Simulation summary

With PBE, we obtain for a neutral missing zinc atom (V_Zn) in rocksalt ZnO (supercell of 32 atoms, under oxygen-rich conditions) a ΔE_f of 1.1 eV.